Simulation summary

A Ga atom (bonded to 4 O; 3.59 Å from the defect) at an O vacancy (charge +2; the missing O was bonded to 2 Ga and 1 Zn; nearest metals Zn at 1.9 Å, Ga at 2.2 Å, Zn at 2.5 Å, Zn at 2.6 Å and Ga at 2.9 Å) in a-InGaZnO (In:Ga:Zn = 1:1:2) was studied in DFT-r2SCAN (remark: such values missed their lab check; a learned potential made the glass; includes a lasting rearrangement of the glass), where its quadrupole coupling C_Q of ⁷¹Ga equals 12.3 MHz and its field-gradient asymmetry η equals 0.83.